DFT results

Task: estimate the r2SCAN result for RaHfTeO6 (#163).
Answer: energy above hull 0.0 meV/atom, cohesive energy 5.55 eV/atom, density 6.94 g/cm³ and formation energy with spin-orbit coupling -2.525 eV/atom

Task: estimate the r2SCAN+rVV10 result for C3H3N7O3 (#2).
Answer: electron density of states mass 19 m_e, effective density of conduction states at 300 K 2e+21 per cm³, distance to the next conduction band 0.00 eV, hole mass 4.1 m_e, hole density of states mass 7.5 m_e and effective density of valence states at 300 K 5.2e+20 per cm³

Task: estimate the r2SCAN+rVV10 result for TcBr4 (#61).
Answer: largest spin moment within a sphere 1.98 μB and best other order less best altermagnet -4.3 meV per magnetic atom

Task: estimate the r2SCAN result for Mg3MnAu4 (#123).
Answer: interband ε2 (0.5 eV) 80, interband ε2 (0.75 eV) 52, interband ε2 (1 eV) 32, interband ε2 (1.25 eV) 23, interband ε2 (1.5 eV) 19 and interband ε2 (2 eV) 12

Q: What does HSE06 give for La2LuRhO6 (#14)?
A: The theoretical least direct gap is 3.82 eV and the theoretical band gap with spin-orbit coupling is 3.69 eV.

Task: estimate the r2SCAN result for PaFe2B6 (Immm).
Answer: mean Bader basin volume (Pa) 17.0 Å³, mean Bader basin volume (Fe) 8.7 Å³ and mean Bader basin volume (B) 7.6 Å³

Q: What does r2SCAN give for TiTaCrRu (#99)?
A: The reflectance (450 nm) is 58 %, the reflectance (550 nm) is 55 %, the reflectance (633 nm) is 52 % and the reflectance (650 nm) is 52 %.

Q: What does HSE06 give for MgRh2Se4 (#227)?
A: The theoretical least direct gap is 1.76 eV and the theoretical band gap with spin-orbit coupling is 1.52 eV.

Task: estimate the r2SCAN+U result for CaV2O4 (#20).
Answer: bulk over shear modulus 1.74, longitudinal sound speed 8.37 km/s, transverse sound speed 4.77 km/s, mean sound speed 5.30 km/s, Debye temperature 719 K and minimum lattice thermal conductivity 2.1 W/(m K)

Task: estimate the r2SCAN+U shifted to the HSE06 gap result for KNiAsF6 (#143).
Answer: onset of direct absorption at 1 per μm 5.57 eV, theoretical onset above band gap 0.04 eV, onset of direct absorption at 10 per μm 6.68 eV, direct absorption at 589 nm 0.00 per μm and efficiency of an ideal solar cell 0.5 μm thick by direct absorption 0.0 %

Task: estimate the HSE06 result for LiAgCuCl4 (#74).
Answer: theoretical band gap 1.93 eV

Task: estimate the r2SCAN result for ScFeC (#65).
Answer: resistivity times mean free path along worst axis 48.6 ×10⁻¹⁶ Ω m²

Task: estimate the r2SCAN result for Ta14NbRu (#65).
Answer: permittivity at 633 nm (ε1) -3.0 and permittivity at 633 nm (ε2) 16

Q: What does r2SCAN give for NiCu2Au (#139)?
A: The reflectance (450 nm) is 58 %, the reflectance (550 nm) is 64 %, the reflectance (633 nm) is 65 % and the reflectance (650 nm) is 65 %.

Task: estimate the r2SCAN+rVV10 result for the 155Gd Mössbauer spectrum of Gd2O2IBr (P4mm).
Answer: mean isomer shift against a source in SmPd3 0.53 mm/s

Task: estimate the r2SCAN result for La2NiSn3 (#8).
Answer: width of hyperbolic range 0.00 eV and mean interband ε2 from 800 to 2500 nm 41